First-principles data

4H-SiC(11-20) that is otherwise covered with H, reaction Al(CH3)3(g) → Al(CH3)2* + CH3* (dissociative adsorption; Al(CH3)2 goes to the C atom and CH3 to the Si atom) at two bonded surface atoms (bare Si and bare C), lateral cell area of 1.07 nm² by r2SCAN+rVV10 -> length of the new Al-C bond in the product 2.04 Å, length of the new C-Si bond in the product 1.89 Å